[HSE06 ΔSCF on r2SCAN+rVV10 geometries] OH-terminated α-cristobalite SiO₂(101) bearing 4.9 single Si–OH groups per square nanometer, Sb atom (in C2H6NSb; bonded to N, and to O of the surface) of the adsorbed product of the step O-Sb(NMe2)2* + H → O-Sb(NMe2)* + HNMe2 (earlier: Sb(NMe2)3 binds at O-H and loses NMe2 as HNMe2), surface coverage 0.61 nm⁻² (remark: not checked against measurements; the product may have lower forms; less sure, as electrons probably drifted into a level that the hole pulls down; about the mean of a spin-split line): core-level Sb 3d5/2 binding-energy shift (relative to Sb bonded to 3 N in gaseous Sb(NMe2)3) = 0.39 eV